When the gas-phase dissociation Si(OMe)(OEt) → Si(OMe) + OEt is calculated with B2GP-PLYP-D3(BJ)//ωB97X-D3(BJ) (remark: not checked against measurements; a structure keeps a stray imaginary mode), the 0 K bond dissociation energy is 4.75 eV.
When H2 on Mo(110) precovered with 2.3 ethylbenzene molecules per nm² (1.75 nm² cell, PhEt: ethylbenzene) is calculated with optB88-vdW//rev-vdW-DF2 (remark: the same calculation in rev-vdW-DF2 missed its lab check on clean surfaces; it may split as it lands; the clean surface's cell may differ in width), the change in adsorption energy relative to the clean surface (positive = weaker binding) is -0.03 eV.
When Nb on C's site in 3C-SiC (F-43m) is calculated with r2SCAN with HSE06 band edges (remark: a charge may not be stable; such peaks were too low in GaN), the vertical emission energy for radiative electron capture by the +2 state is 0.98 eV.
We ran r2SCAN + Boltzmann transport on Al-terminated C2/m Al8Mo3(001) with a flat, clean surface (cut with its top layer 1.16 Å above the next (Mo) layer, primitive surface cell, cell with β = 101°) (remark: this method missed its lab check on pure metals) and found that its diffusivity of surface scattering, 1 - p (0 if perfectly specular) is 0.142, its resistivity increase due to surface scattering times film thickness, per surface, for thick films, averaged over the direction of current flow is 147.70 μΩ cm nm, its dρ/d(1/t) per surface in the thick-film limit, J ∥ [010] is 126.85 μΩ cm nm, its dρ/d(1/t) per surface in the thick-film limit, J ∥ [100] is 170.80 μΩ cm nm, its 1 - p, unrelaxed (0 for a specular surface) is 0.142 and its surface-scattering contribution to the resistivity–thickness product per surface, thick-film limit, for fully diffuse scattering (p = 0) is 1043.03 μΩ cm nm.
When gaseous Ge(SiH3)3 (name: tris(silyl)germanium) is calculated with binary-encounter-Bethe (BEB) theory on Hartree-Fock orbitals with an ωB97M-V threshold (remark: not checked against measurements), the total electron impact ionisation cross-section at 8 eV is 0.0843 Å², the total electron impact ionisation cross-section at 10 eV is 0.518 Å², the total electron impact ionisation cross-section at 12 eV is 1.50 Å², the total electron impact ionisation cross-section at 15 eV is 3.86 Å², the total electron impact ionisation cross-section at 20 eV is 8.23 Å² and the total electron impact ionisation cross-section at 30 eV is 13.9 Å².
When thermal ALD of ruthenium on Ru(0001) with Ru(CO)5 as the precursor, followed by NH3 and then H2 (doses: 10 Pa for 2 s then 100 Pa for 10 s then 100 Pa for 10 s, with 5 s purges) is calculated with a mean-field microkinetic model on r2SCAN+rVV10//rev-vdW-DF2 (worse than guessing on published processes) (remark: this model missed its lab check; the model has no sink for the precursor's carbon, so any that stays limits growth; unlimited, CVD-like growth from an endless supply of gas, with solid C favoured), the net per-cycle Ru growth at 100 °C is 1.9 atoms/nm², the net per-cycle Ru growth at 200 °C is 210 atoms/nm², the net per-cycle Ru growth at 300 °C is 31000 atoms/nm² and the net per-cycle Ru growth at 400 °C is 130000 atoms/nm².
When interstitial tungsten (W_i) in hexagonal GaN (lowest-energy state along the hop path) is calculated with r2SCAN meta-GGA (remark: the supercell may bias an open shell's anisotropy; not checked against measurements), the lowest principal value of the defect elastic dipole, q = +3, Fermi energy at the valence-band maximum (expansion positive) is 18.4 eV, the elastic dipole P_mid (intermediate eigenvalue, positive for outward expansion of the crystal), charge +3, EF = VBM is 31.1 eV and the elastic dipole tensor, max. principal value (q = +3, EF at VBM, > 0 for expansion) is 31.8 eV.
We ran DFT-LDA on TiO2:Al,H (rutile, 1 Al_Ti + 1 H_i in 8 f.u.) ((110) film with in-plane lattice fixed to SnO2, most favorable arrangement found, P1 symmetry, a ≤ b in the ideal rutile frame, one domain, fixed-cell response at 0 K) (remark: the same calculation in r2SCAN+rVV10 missed its lab check; the cell is polar, so this may be a frozen ferroelectric's response; undoped rutile TiO2 comes out much too soft) and found that its mean static relative permittivity is 55.2, its through-thickness static relative permittivity is 54.6, its total (electronic + ionic) dielectric constant along a is 56.6, its static dielectric tensor component εbb is 50.0 and its static permittivity εc is 58.9.